Crystal	Case	Method	Remark	O 1s BE shift (initial state only) vs. mean O BE of the defect-free film [eV]	O 1s binding energy shift in the initial-state approximation, relative to the same atom without the defect [eV]
InGaZnO4 (amorphous)	O atom (bonded to 2 In, 1 Ga and 1 Zn; 2.50 Å from the defect) at an O vacancy holding two H (charge 0; as two H on metals; the missing O was bonded to 2 In, 1 Ga and 1 Zn; nearest metals Ga at 2.1 Å, In at 2.2 Å, Zn at 2.3 Å, In at 2.5 Å and Zn at 3.2 Å)	DFT-r2SCAN	not checked against measurements; a learned potential made the glass; with the core hole its sign may differ	0.24	0.03